Calculated properties

Q: What does HSE give for an Cr atom at an interstitial site inside a suspended 2H-MoSe₂ monolayer (remark: the same atoms are lower as another defect; not checked against measurements)?
A: The binding energy of the free neutral atom to the sheet (positive if bound) is -1.03 eV.

Q: What does CCSD(T)//ωB97X-D3(BJ) give for the gas-phase electron-impact dissociative ionization TaCl(OH) + e⁻ → OH⁺ + TaCl + 2e⁻ (remark: not checked against measurements; includes a large, rough spin-orbit shift; a ground state's spin is unsure)?
A: The thermochemical threshold energy at 0 K is 18.48 eV.

Q: What does scalar-relativistic Hartree-Fock give for an isolated neutral Cd–La atom pair (state: lowest found, energy reference: free atoms) (remark: not checked against measurements)?
A: The interaction energy (0.8 Å apart) is 744.7 eV, the interaction energy (0.9 Å apart) is 468.0 eV, the interaction energy (1 Å apart) is 295.6 eV, the interaction energy (1.1 Å apart) is 190.4 eV, the interaction energy (1.2 Å apart) is 126.0 eV and the interaction energy (1.3 Å apart) is 85.69 eV.

Q: What does r²SCAN+rVV10 with HSE06 band edges give for a boron interstitial (Bᵢ) in As₂Se₃ (C2/m, #12) (remark: a lower state may be missing; this method missed its lab check on levels)?
A: The zero phonon line (hole capture at charge +2) is 0.57 eV, the relaxation energy (hole capture at charge +2) is 0.45 eV, the mean phonon energy (hole capture at charge +2) is 11 meV, the lower bound on the Huang Rhys factor (hole capture at charge +2) is 40.7 and the classical barrier to nonradiative capture (hole capture at charge +2) is 0.01 eV.

Task: estimate the r²SCAN-D4//ωB97X-D3(BJ) result for the gas-phase dissociative ionization e⁻ + SnCl3(OSiH3) → SnCl2(OSiH3) + Cl⁺ + 2 e⁻ (remark: not checked against measurements).
Answer: thermochemical threshold energy at 0 K 16.53 eV

Task: estimate the r²SCAN-D4//ωB97X-D3(BJ) result for the gas-phase dissociation SiMeEt → SiMe + C2H5 (remark: not checked against measurements).
Answer: bond dissociation energy at 0 K 2.71 eV

Q: What does r²SCAN-D4/SMD//B3LYP-D4 give for Si-Si bond oxidation by H₂O₂ in water (silicon cluster model Si(SiH₃)F₂-SiH₃) (explicit solvation by 3 extra waters, 1 molar etchant, oxidation in more than one elementary step) (remark: this method missed its lab check)?
A: The Gibbs energy of the reactant complex relative to the separated reactants (25 °C) is 22.2 kJ/mol, the Gibbs energy of the first transition state relative to the separated reactants (Si-O forms and H transfer, 25 °C) is 25.6 kJ/mol, the Gibbs energy of the intermediate relative to the separated reactants (adduct, 25 °C) is 26.1 kJ/mol, the Gibbs energy of the second transition state relative to the separated reactants (Si-O forms, Si-Si breaks, O-O breaks and H transfer, 25 °C) is 22.5 kJ/mol and the Gibbs energy of the product complex relative to the separated reactants (25 °C) is -517.9 kJ/mol.

Q: What does LAK on r²SCAN geometries give for an In atom (neighbours O at 2.01, 2.03, 2.05, 2.27 and 2.31 Å; nearest metal Ga at 3.00 Å; 5.1 Å from the defect) at an O vacancy (charge +1; the missing O was bonded to 3 Ga; nearest metals Ga at 1.8 Å, Ga at 2.0 Å, Ga at 2.2 Å, In at 3.3 Å and Ga at 3.4 Å) in indium gallium oxide (amorphous, 1 In per 2 Ga) (remark: a learned potential made the glass; this form is never the stable one in HSE06)?
A: The net s spin on the atom (in its PAW sphere) is 0.001 electrons, the net p spin on the atom (in its PAW sphere) is 0.001 electrons and the net d spin on the atom (in its PAW sphere) is 0.001 electrons.

Task: estimate the r²SCAN-D4//ωB97X-D3(BJ) result for the gas-phase dissociative electron attachment e⁻ + ZrCl3(OCH2CF3) → ZrCl2(OCH2CF3) + Cl⁻ (remark: not checked against measurements).
Answer: thermochemical threshold energy at 0 K 1.43 eV

Q: What does RPBE//r²SCAN+rVV10 give for the reaction BuSH → SBu* + H* (by S-H scission; BuSH = butanethiol) on clean Mo(110) (1.12 nm² surface unit cell) (remark: not checked against measurements)?
A: The reaction energy (from the separated reactants to the adsorbed products) is -2.25 eV.

Q: What does r²SCAN-D4/SMD//B3LYP-D4 give for HF₂⁻ attack on an Y(OH)₂(H₂O)-OY(OH)₂(H₂O) cluster representing Y₂O₃ with Y–O bond rupture in aqueous medium (with 3 extra explicit water molecules and 1 M etchant, route where the new group first attaches to the metal) (remark: this method missed its lab check; the change with temperature is unreliable; the metal has fewer neighbors than in many solids, so may react far more easily than its film; the metal may hold too few waters; ωB97M-V's barriers on metals are below measured ones; forms with a further bridge, which can be much lower, were left out)?
A: The log10 of the Eyring rate per bond in s⁻¹ (80 °C, 1 mol/L of etchant) is 7.0.

Q: What does transition-state theory on CCSD(T)//PBE0-D3(BJ) with Lindemann falloff give for the gas-phase reaction Al(EtCp) → Al(CH3) + cyclo[C(CH2)CHCHCHCH] (remark: the same calculation in ωB97M-V missed its lab check on main-group rates)?
A: The log10 of the rate constant in s⁻¹ (300 °C, in 100 Pa of N2) is -10.7.

Q: What does HSE06 on r²SCAN+rVV10 geometries give for multilayer MoS₂ (layers: 5, stacking: AbA CaC AcA CbC BcB) (stacking notation starts at the bottom, capitals mark anions) (remark: not checked against measurements)?
A: The valence band maximum relative to the vacuum above (at Γ) is -5.793 eV, the share of the valence band maximum on layer 1 from the bottom is 5 %, the share of the valence band maximum on layer 2 from the bottom is 19 %, the share of the valence band maximum on layer 3 from the bottom is 34 %, the share of the valence band maximum on layer 4 from the bottom is 34 % and the share of the valence band maximum on layer 5 from the bottom is 8 %.

Q: What does one-shot HSE06 on r²SCAN+rVV10 orbitals and geometries give for a substrate-free Hf₀.₅Zr₀.₅O₂ film 5 cation layers thick, cut parallel to the (101) plane of the tetragonal P42/nmc crystal (+1.5% equibiaxial strain, adsorbate-free, plane-by-plane Hf/Zr alternation, hkl relative to a 3.6 × 3.6 × 5.2 Å cell) (remark: this method missed its lab check; it may have no barrier to the lower form; only metastable; the k-mesh can miss a band edge)?
A: The ionisation energy (from the bulk band edge, polarization's positive face) is 8.21 eV and the ionisation energy (from the bulk band edge, polarization's negative face) is 8.28 eV.

Task: estimate the LAK + Boltzmann transport with a constant mean free path result for TlHg (Pm3̄m, #221) (r2SCAN-relaxed structure) (remark: the same calculation in r2SCAN missed its lab check).
Answer: ordinary weak-field Hall coefficient at 295 K (negative if electron-like) -2.92 ×10⁻¹⁰ m³/C

Task: estimate the ωB97M-V//ωB97X-D3(BJ) result for the gas-phase dissociative ionization e⁻ + PhCF3 → C7H4F3 (SMILES FC(F)(F)c1[c]cccc1) + H⁺ + 2 e⁻ (parent molecule: trifluoromethylbenzene).
Answer: thermochemical threshold energy at 0 K 18.34 eV

Q: What does rev-vdW-DF2 give for CH₃CHC on the (101̄5) surface of ruthenium (remark: this method missed its lab check)?
A: The formation energy (against CH4(g) and H2(g)) is 1.63 eV.

Q: What does ωB97M-V/SMD//B3LYP-D4 with 12 explicit outer waters give for aqueous C3H7NO3 (singlet, protonated at alcohol O and amine N; ligand, in any protonation state: L-serinate)?
A: The mean total intrinsic atomic orbital charge on the outer waters is -0.08 e.

Q: What does r²SCAN+rVV10 give for F₂ on the Ge(100)-(2×1):Cl surface, one Cl on every dimer atom (coverage 0.78 per nm², reacted: split into 2 × F (on Ge), 1 F-F bond opened) (remark: not checked against measurements; other products may be lower)?
A: The reactive adsorption energy from the gas (negative if exothermic) is -6.53 eV.

Q: What does r²SCAN give for a Zn atom (neighbours O at 1.89, 1.99, 2.02 and 2.04 Å; nearest metal In at 3.03 Å; 5.02 Å from the defect) at an O vacancy holding one H (charge 0; as H on metal; the missing O was bonded to 2 In and 2 Zn; nearest metals Zn at 1.9 Å, In at 2.0 Å, Zn at 2.0 Å, In at 2.5 Å and In at 3.5 Å) in amorphous In-Ga-Zn oxide (In:Ga:Zn = 2:1:3) (remark: not checked against measurements; a learned potential made the glass; it may ionize in a larger cell; the isotropic part lacks core polarization; this form is never the stable one in HSE06)?
A: The isotropic ⁶⁷Zn hyperfine coupling is 29.1 MHz, the principal ⁶⁷Zn hyperfine value (smallest in size) is 28.1 MHz, the principal ⁶⁷Zn hyperfine value (middle in size) is 28.2 MHz and the principal ⁶⁷Zn hyperfine value (largest in size) is 30.8 MHz.

Q: What does transition-state theory on r²SCAN+rVV10 give for the reaction Si-H + H2O → Si-OH + H2 of one molecule with one Si-H bond in a-SiCN:H (39 at.% H, Si₃₆N₂₂C₂₈H₅₄) (at one 1.48 Å bond picked for a low product, with the attacked Si bonded to 2 H, 1 N and 1 C, and the leaving H to 1 Si) (remark: not checked against measurements; the glass is a bond-switching model; no tunnelling or back reaction)?
A: The log10 of the prefactor in s⁻¹ (including the zero-point term, 900 °C) is 11.1.

Q: What does transition-state theory on HSE06-D3(BJ)//r²SCAN+rVV10 with a ωB97M-V cluster correction give for the etch step (*Si)2(*SiCl)SiCl + HCl(g) → (*Si)(*SiCl)SiCl2 + *SiH (HCl breaking the Si-Si back bond; biaxially strained by +2%) on Si(100)-(2×1), with one Cl on each dimer atom (1.23 nm² cell) (remark: r2SCAN+rVV10 missed its lab check on barriers)?
A: The log10 of the rate of crossing the barrier in s⁻¹ (from the gas at 1 Torr, per free site, 25 °C) is -22.5, the log10 of the rate of crossing the barrier in s⁻¹ (from the gas at 1 Torr, per free site, 250 °C) is -11.7, the log10 of the rate of crossing the barrier in s⁻¹ (from the gas at 1 Torr, per free site, 600 °C) is -5.8 and the log10 of the rate constant of crossing the barrier in s⁻¹ (from the adsorbed state, 25 °C) is -16.5.

Task: estimate the TASK on r²SCAN geometries result for Ga-site-doped GaAs (F-43m) with 3.4×10²⁰ Mg atoms per cm³ (1.56% of that sublattice) (periodically repeated neutral dopants, lattice constants fixed at the undoped r2SCAN values, no SOC) (remark: not checked against measurements).
Answer: Fermi level below the valence band edge (undoped host with as many holes in jellium) 0.151 eV

Q: What does harmonic transition-state theory on RPBE//rev-vdW-DF2 give for the reaction SiH4* → SiH3* + H* on Ni/Si-terminated NiSi(111) precovered with 1.9 acac per nm² (1.54 nm² cell, acac: acetylacetonate) (remark: the reactant is unbound in this method, so this means little)?
A: The log10 of the forward rate constant in s⁻¹ (200 °C) is 8.1, the log10 of the forward rate constant in s⁻¹ (300 °C) is 8.6 and the log10 of the forward rate constant in s⁻¹ (400 °C) is 9.0.